* VSSe (P3m1), sheet, 4 layers thick: PBE+D3(BJ) cleavage energy 0.66 J/m2
* (001)-oriented S-MgCuAl₂ surface, 10.6 Å thin film: PBEsol work function Φ 4.20 eV
* (010)-oriented Zr₂CN surface (C2/m), 6.6 Å thin film: PBE work function Φ 3.17 eV
* Si₇C₄Ge₃ (Imm2): PBEsol lattice parameter a 3.187 Å, unit-cell parameter b 25.10 Å, c 4.824 Å
* triiron aluminide, (110) film, about 8 Å thick, with ruthenium in place of the outermost iron: PBE mean nearest-neighbour distance 2.507 Å, vertical distance between the top and bottom atoms 7.195 Å, nearest-neighbour distance from a substitution site to the rest of the slab 2.530 Å
* chalcopyrite LiGaTe2 (I-42d): PBEsol mean atomic volume 29.4 A^3/atom
* ZrTiSi₂ (Pmn2₁): PBEsol N(E) within ~0.2 eV of E_F 0.310 states/eV per atom
* tantalum(V) oxide (C2/m), neutral O vacancy (V_O) (site 3 of 3), supercell size: 28 atoms: PBE average outward relaxation of the first-neighbor shell around the defect 0.062 Å, largest host-atom relaxation distance 0.247 Å
* (100)-oriented In₂S₂Se surface (C2), 9.9 Å thin film: rVV10 (remark: doubtful: it includes the strain energy of another functional's geometry) γ_surf 0.47 J/m2
* Sn₂S₂SeTe (P3m1): PBE+D3(BJ) lattice parameter a 3.805 Å, c 11.96 Å
* Pb₂ZrSnO₆ (P4mm): PBEsol mean atomic volume 14.1 A^3/atom
* MoGeSi (Fdd2), (010) surface, 4.4 Å film: r²SCAN+rVV10 N(E) within ~0.2 eV of E_F 0.720 states/eV per atom